DFT results

| Formula | Space group | Functional | Result |
|---|---|---|---|
| C14H14N2O3 | P-1, no. 2 | r²SCAN+rVV10 shifted to the HSE06 gap | long-wavelength limit of the optical refractive index n∞ 1.85; clamped-ion dielectric permittivity ε(∞) 3.42; n(589 nm) 1.95; long-wavelength birefringence 0.577; birefringence value (Δn) at λ = 589 nm 0.756; photon energy at which the direct absorption coefficient reaches 1 μm⁻¹ 3.25 eV |
| NiCo(TeO3)2 | C2, no. 5 | r²SCAN+U shifted to the HSE06 gap | long-wavelength limit of the optical refractive index n∞ 2.03; clamped-ion dielectric permittivity ε(∞) 4.10; n(589 nm) 2.08; long-wavelength birefringence 0.162; birefringence value (Δn) at λ = 589 nm 0.180; Abbe's number 24 |